DFT results

Mg4S3Te [P3m1] by MACE-MPA-0 (machine-learned potential) → lowest optical phonon at the zone centre (negative if imaginary) 38.93 cm⁻¹
Fe2ScLiO4 [P4/mmm] by PET-OMat-S (machine-learned potential) → lowest optical phonon at the zone centre (negative if imaginary) -188.4 cm⁻¹